## bcc Fe (Im-3m)
LDA results
D(E) averaged from about 0.2 eV below to about 0.2 eV above EF: 0.906 states/eV per atom
Fermi velocity averaged over the Fermi surface: 4.223 10⁵ m/s
degree of spin polarisation around EF: 45.83 %
Hill shear modulus: 107.8 GPa
E_Hill: 281.7 GPa
second-order elastic constant C11: 347.2 GPa
observed: shear modulus 80.26 GPa (298 K, 99.9% Fe), Young's modulus 200 GPa (bcc, average), C11 237 GPa (α, single crystal)

## orthorhombic ordered Ta0.5Nb0.5As0.25P0.75 (Pmm2, no. 25), under uniaxial strain of +2.4% in the [100] direction
r2SCAN results
remark: doubtful: the k-mesh, or the interpolation on it, may be too coarse
D(E) averaged from about 0.2 eV below to about 0.2 eV above EF: 0.106 states/eV per atom

## tetragonal ThRh2Si2 (I4/mmm, no. 139)
r²SCAN+rVV10 results
D(E) averaged from about 0.2 eV below to about 0.2 eV above EF: 0.486 states/eV per atom

## RuNiCu2 (P4/mmm), at 6 GPa
vdW-DF results
D(E) averaged from about 0.2 eV below to about 0.2 eV above EF: 1.175 states/eV per atom

## orthorhombic ordered W0.375Mo0.625 (Cmm2, no. 35), uniaxially strained by +3.6% along [100], zero transverse strain
LDA results
D(E) averaged from about 0.2 eV below to about 0.2 eV above EF: 0.646 states/eV per atom

## orthorhombic ordered TiGa0.5Al0.5 (Cmmm, no. 65), -1.5% (100) biaxial strain
r2SCAN results
D(E) averaged from about 0.2 eV below to about 0.2 eV above EF: 0.731 states/eV per atom
Fermi velocity averaged over the Fermi surface: 3.579 10⁵ m/s

## Hf2Nb2TaC5 (R3m)
PBEsol results
D(E) averaged from about 0.2 eV below to about 0.2 eV above EF: 0.295 states/eV per atom

## NaCuH2O2 (P-4m2)
MS2 results
remark: doubtful
D(E) averaged from about 0.2 eV below to about 0.2 eV above EF: 0.088 states/eV per atom

## tetragonal PbBi (P4/mmm, no. 123), -3% (110) biaxial strain
PBEsol results
D(E) averaged from about 0.2 eV below to about 0.2 eV above EF: 0.515 states/eV per atom
Fermi velocity averaged over the Fermi surface: 10.90 10⁵ m/s
average in-plane stress (σxx + σyy)/2 (tensile > 0): -0.532 GPa

## B1 lanthanum monosulfide
PBE+D3(BJ) results
D(E) averaged from about 0.2 eV below to about 0.2 eV above EF: 0.558 states/eV per atom
Fermi velocity averaged over the Fermi surface: 7.084 10⁵ m/s
Hill shear modulus: 42.82 GPa
E_Hill: 110.5 GPa
second-order elastic constant C11: 220.5 GPa
second-order elastic constant C12: 21.45 GPa

## orthorhombic ordered Zr0.5Ti0.5Si2 (Amm2, no. 38), +1% (001) biaxial strain
PBE results
D(E) averaged from about 0.2 eV below to about 0.2 eV above EF: 0.249 states/eV per atom
strain energy per atom: 2.731 meV/atom
average in-plane stress (σxx + σyy)/2 (tensile > 0): 2.885 GPa

## CrNbCSi (R3m)
PBE results
D(E) averaged from about 0.2 eV below to about 0.2 eV above EF: 0.867 states/eV per atom
Fermi velocity averaged over the Fermi surface: 2.682 10⁵ m/s
degree of spin polarisation around EF: -15.61 %
highest spin magnetic moment among all atomic sites: 0.501 μB

## ordered Sn0.5Ge0.5Te2, sheet
PBEsol results
D(E) averaged from about 0.2 eV below to about 0.2 eV above EF: 0.585 states/eV per atom

## bcc tantalum
PBEsol results
D(E) averaged from about 0.2 eV below to about 0.2 eV above EF: 1.309 states/eV per atom
Fermi velocity averaged over the Fermi surface: 6.094 10⁵ m/s

## trigonal NbTiSe3Te (P3m1, no. 156), -1.5% (0001) biaxial strain
rev-vdW-DF2 results
D(E) averaged from about 0.2 eV below to about 0.2 eV above EF: 0.806 states/eV per atom
strain energy per atom: 5.003 meV/atom
average in-plane stress (σxx + σyy)/2 (tensile > 0): -2.395 GPa

## Tl2Ga2SbBi3 (Pm), -3.6% biaxial strain in the (001) plane
WC results
D(E) averaged from about 0.2 eV below to about 0.2 eV above EF: 0.483 states/eV per atom

## monoclinic PtAgCu4 (Pm, no. 6)
PBEsol results
D(E) averaged from about 0.2 eV below to about 0.2 eV above EF: 0.291 states/eV per atom

## trigonal TaReS2Se2 (P3m1, no. 156)
r2SCAN results
D(E) averaged from about 0.2 eV below to about 0.2 eV above EF: 0.682 states/eV per atom

## LaIn2 (Imma)
SCAN results
D(E) averaged from about 0.2 eV below to about 0.2 eV above EF: 0.704 states/eV per atom

## trigonal Sn6O (P-31m, no. 162), P = 2 GPa
PBEsol results
D(E) averaged from about 0.2 eV below to about 0.2 eV above EF: 0.543 states/eV per atom

## monoclinic Cu3GeO4 (Cm, no. 8)
LDA results
D(E) averaged from about 0.2 eV below to about 0.2 eV above EF: 0.544 states/eV per atom

## tetragonal TaW2 (I4/mmm, no. 139)
r2SCAN results
D(E) averaged from about 0.2 eV below to about 0.2 eV above EF: 0.371 states/eV per atom
Fermi velocity averaged over the Fermi surface: 8.102 10⁵ m/s

## tetragonal niobium dioxide (I4_1/amd, no. 141), +3% (001) biaxial strain
r2SCAN results
D(E) averaged from about 0.2 eV below to about 0.2 eV above EF: 0.297 states/eV per atom

## hexagonal thallium monoselenide (P6_3/mmc, no. 194), +1% (0001) biaxial strain
rSCAN results
D(E) averaged from about 0.2 eV below to about 0.2 eV above EF: 0.515 states/eV per atom
Fermi velocity averaged over the Fermi surface: 5.696 10⁵ m/s
average in-plane stress (σxx + σyy)/2 (tensile > 0): 0.344 GPa

## MnB2VO6 (R-3)
PBEsol results
D(E) averaged from about 0.2 eV below to about 0.2 eV above EF: 0.436 states/eV per atom
degree of spin polarisation around EF: 100 %
highest spin magnetic moment among all atomic sites: 4.109 μB

## orthorhombic TbNi4Si (Cmmm, no. 65), +0.5% (001) biaxial strain
PBE results
D(E) averaged from about 0.2 eV below to about 0.2 eV above EF: 1.408 states/eV per atom
degree of spin polarisation around EF: -56.94 %
highest spin magnetic moment among all atomic sites: 5.792 μB
strain energy per atom: 0.548 meV/atom
average in-plane stress (σxx + σyy)/2 (tensile > 0): 1.190 GPa

## HgSnBi2 (R3m)
r²SCAN+rVV10 results
D(E) averaged from about 0.2 eV below to about 0.2 eV above EF: 0.222 states/eV per atom
Fermi velocity averaged over the Fermi surface: 5.495 10⁵ m/s

## MnFe3 (Pm-3m), +0.5% biaxial strain in the (001) plane
PBEsol results
remark: doubtful
D(E) averaged from about 0.2 eV below to about 0.2 eV above EF: 1.599 states/eV per atom
Fermi velocity averaged over the Fermi surface: 2.814 10⁵ m/s
strain energy per atom: 0.570 meV/atom
average in-plane stress (σxx + σyy)/2 (tensile > 0): 1.911 GPa

## trigonal Al3N2P (P3m1, no. 156)
r2SCAN results
D(E) averaged from about 0.2 eV below to about 0.2 eV above EF: 0.091 states/eV per atom

## monoclinic Pt4SiHf3 (Pm, no. 6)
PBEsol results
D(E) averaged from about 0.2 eV below to about 0.2 eV above EF: 0.497 states/eV per atom

## Mn3GaN (Pm-3m), -0.8% biaxial strain in the (001) plane
PBEsol results
D(E) averaged from about 0.2 eV below to about 0.2 eV above EF: 0.658 states/eV per atom
degree of spin polarisation around EF: -27.07 %
highest spin magnetic moment among all atomic sites: 0.989 μB
strain energy per atom: 2.488 meV/atom
average in-plane stress (σxx + σyy)/2 (tensile > 0): -4.840 GPa
observed: unstrained Mn3GaN (cubic, Pm-3m): ordered moment 2.34 μB (for Mn, 4.2 K)

## ZrS (P63/mmc)
r2SCAN results
remark: doubtful
D(E) averaged from about 0.2 eV below to about 0.2 eV above EF: 0.350 states/eV per atom
Fermi velocity averaged over the Fermi surface: 4.522 10⁵ m/s